HSE06+D3(BJ) run on WTa2S5Te in #156 finished: calculated band gap = 0.00 eV